First-principles data

DFT-PBEsol gives the (010) surface of Zr2NiS4 (Cm) (7.3 Å film) a surface formation energy of 0.99 J m⁻².
HISS predicts that a (110)-oriented cubic InPdRhY surface (F-43m) (film thickness 7.0 Å) (remark: doubtful: it includes the strain energy of another functional's geometry) has a surface formation energy of 1.15 J m⁻².
DFT-PBEsol predicts that a (110)-oriented tetragonal ordered Hf<sub>1.5</sub>Zr<sub>0.5</sub>Rh surface (P4/mmm) (film thickness 6.9 Å) has a surface formation energy of 1.84 J m⁻².
DFT-r2SCAN predicts that a (0001)-oriented rhombohedral AlTi surface (R-3m) (film thickness 9.1 Å) has a surface formation energy of 0.72 J m⁻².
r2SCAN+SOC gives a (010)-oriented orthorhombic Mo<sub>2</sub>WGe<sub>6</sub> surface (Immm) (film thickness 12.3 Å) (remark: doubtful: it includes the strain energy of another functional's geometry) a surface formation energy of 1.58 J m⁻².
DFT-HSE06 predicts that a (100)-oriented orthorhombic GaNiLa<sub>2</sub>Si<sub>2</sub> surface (Imm2) (film thickness 4.1 Å) (remark: doubtful: it includes the strain energy of another functional's geometry) has a surface formation energy of 1.27 J m⁻².
r2SCAN+D3(BJ)-ATM predicts that a (100)-oriented orthorhombic ZnO surface (Pnma) (film thickness 8.5 Å) has a surface formation energy of 1.00 J m⁻².
DFT-r2SCAN gives a (100)-oriented tetragonal GdCsTe<sub>4</sub> surface (P4/nbm) (film thickness 10.2 Å) a surface formation energy of 0.37 J m⁻².
DFT (LDA) gives a (110)-oriented triclinic Hg<sub>3</sub>Cs<sub>2</sub>Ge<sub>2</sub>S<sub>8</sub> surface (P-1) (film thickness 8.0 Å) (remark: doubtful: it includes the strain energy of another functional's geometry) a surface formation energy of 0.33 J m⁻².
DFT (LDA) gives the (010) surface of Mg2GaGe (P21/m) (6.0 Å film) (remark: doubtful: it includes the strain energy of another functional's geometry) a surface formation energy of 0.89 J m⁻².
PBEsol+D3(BJ) predicts that a (100)-oriented orthorhombic ordered Cd<sub>0.6</sub>Hg<sub>0.4</sub>Se<sub>0.2</sub>Te<sub>0.8</sub> surface (Imm2) (film thickness 9.1 Å) (remark: doubtful: it includes the strain energy of another functional's geometry) has a surface formation energy of 0.49 J m⁻².
DFT-HSE06 gives a (100)-oriented tetragonal AlAuTi surface (I4mm) (film thickness 8.8 Å) (remark: doubtful: it includes the strain energy of another functional's geometry) a surface formation energy of 1.82 J m⁻².
In experiments on V (bcc, Im-3m), the mean surface energy is 2.5 J/m². DFT-HSE06 gives a (001)-oriented cubic V surface (Pm-3n) (film thickness 11.2 Å) (remark: doubtful: it includes the strain energy of another functional's geometry) a surface formation energy of 2.95 J m⁻².
MACE-MPA-0 (machine-learned potential) predicts that a (100)-oriented tetragonal CoRuSc<sub>6</sub> surface (I4/mmm) (film thickness 8.9 Å) has a surface formation energy of 1.15 J m⁻².
MEAM (force field) predicts that a (100)-oriented tetragonal Ni<sub>2</sub>Pd<sub>5</sub> surface (I4/mmm) (film thickness 4.0 Å) has a surface formation energy of 1.70 J m⁻².
EAM (force field) gives the (110) surface of Co3Al (Fm-3m) (7.9 Å film) a surface formation energy of 2.41 J m⁻².
DFT-PBEsol gives the (11-20) surface of CsReF6 (R-3) (12.1 Å film) a surface formation energy of 0.07 J m⁻².
MACE-MPA-0 (machine-learned potential) predicts that the (010) surface of ScTiGe4 (Amm2) (5.6 Å film) (remark: doubtful: the cell's symmetry or starting geometry may have kept it from a lower structure) has a surface formation energy of 1.41 J m⁻².
DFT-PBEsol gives a (101)-oriented tetragonal AlZn<sub>4</sub>Pd<sub>5</sub> surface (P4/mmm) (film thickness 9.0 Å) a surface formation energy of 1.82 J m⁻².
DFT-r2SCAN gives a (0001)-oriented rhombohedral NiCo<sub>2</sub>Ta surface (R-3m) (film thickness 6.2 Å) (remark: doubtful: it includes the strain energy of another functional's geometry) a surface formation energy of 2.78 J m⁻².
vdW-DF2 predicts that a (11-20)-oriented rhombohedral PdMnS<sub>2</sub> surface (R-3m) (film thickness 7.8 Å) (remark: doubtful: it includes the strain energy of another functional's geometry) has a surface formation energy of 0.54 J m⁻².
optB88-vdW predicts that a (11-20)-oriented rhombohedral SnPbSe<sub>2</sub> surface (R-3m) (film thickness 10.6 Å) (remark: doubtful: it includes the strain energy of another functional's geometry) has a surface formation energy of 0.55 J m⁻².
DFT-r2SCAN predicts that a (11-20)-oriented hexagonal CoRu<sub>4</sub>Mo surface (P-6m2) (film thickness 6.7 Å) has a surface formation energy of 2.95 J m⁻².
DFT-HSE06 predicts that the (010) surface of CoPTe (P21/c) (11.5 Å film) (remark: doubtful: it includes the strain energy of another functional's geometry) has a surface formation energy of 1.22 J m⁻².